- NbRhAs (Pnma): r²SCAN average energy of the filled Rh d states -3.45 eV
- Re1 Rh1 W1 (No. 40): r²SCAN average energy of the filled Rh d states -3.19 eV
- Ge1 Rh1 Zr1 (No. 62): r²SCAN average energy of the filled Rh d states -2.95 eV